[r2SCAN+rVV10] HfS2 (0001) with a Ti2AlN (0001) overlayer: shortest distance across = 2.31 Å, interface dipole = -0.26 eV
[r2SCAN+rVV10] Pt3Te4 (0001) with an Os (0001) overlayer: work of separation = 1.96 J/m², shortest distance across = 2.63 Å, contact potential = 0.76 eV
[r2SCAN with HSE06 band edges] Si (001)–HfSi interface, with segregated Ge (remark: this method failed its lab check): electron barrier = 0.38 eV, hole barrier = 0.74 eV
[r2SCAN+rVV10] Pt3Sn (111) on top of ThH2-structured Pt2Si (101): work of separation = 2.60 J/m², work of adhesion (at most twice the metal's surface energy) = 2.60 J/m², contact angle = 58 degrees, spacing = 2.08 Å
[r2SCAN+rVV10 with HSE06 band edges] I4/m Ti5Se4(110) on Pnma GeS(100) (remark: this method failed a lab check: a barrier's change between two metals on one substrate): electron barrier = 0.44 eV, hole barrier = 1.25 eV
[r2SCAN+rVV10 with HSE06 band edges] HgCdTe2 (001) [zincblende (100)] grown on Mg2Ge (110): valence offset (film less substrate) = -0.83 eV, conduction offset (film less substrate) = -0.82 eV
[r2SCAN+rVV10] Ir(001) on Hf-ended SrHfO3(010) (orthorhombic perovskite structure): spacing = 2.06 Å
[r2SCAN+rVV10] La2O2Te (101) with a GaS (0001) overlayer: work of separation = 0.35 J/m², shortest distance across = 3.14 Å, interface dipole = 1.20 eV
[r2SCAN+rVV10 with HSE06 band edges] FeF2 (110) grown on InI (010): valence offset (film less substrate) = -0.64 eV, conduction offset (film less substrate) = 1.66 eV
[r2SCAN meta-GGA] ZnSe (001)–Ni3Ga interface: interface energy = 1.12 J/m²
[HSE06 hybrid DFT] Si0.75Ge0.25/Si(001) interface (remark: the alloy is an ordered stand-in): valence band offset (Si0.75Ge0.25 less Si) = 0.20 eV, conduction band offset (Si0.75Ge0.25 less Si) = -0.05 eV
[r2SCAN+rVV10] InSb (110) with a TiW (110) [bcc (110)] overlayer (remark: this method failed a lab check: work of separation): work of separation = 2.48 J/m²
[r2SCAN meta-GGA] Ti host with Tc solute at T = 850 K: free energy of segregation to grain boundaries = -0.861 eV, segregation energy at the deepest site = -0.871 eV, volume added per dissolved atom = -4.184 Å³
[r2SCAN+rVV10 with HSE06 band edges] SrN6 (001) grown on BaGeO3 (001): valence offset (film less substrate) = 1.07 eV, conduction offset (film less substrate) = 0.48 eV
[r2SCAN+rVV10] BaMoO4 (001) with a tetragonal BaTiO3 (100) overlayer: work of separation = 1.07 J/m², shortest distance across = 2.19 Å
[r2SCAN meta-GGA] lithium in an interstitial site at the Si(001)/SiO2 interface, graded-interface model, sheet concentration of 1.69×10¹⁴ atoms/cm² (remark: includes band bending; a lone dopant may differ; an idealized interface; this method failed its lab check): potential step from the dopant (rise of SiO2's bands against Si's) = -2.05 eV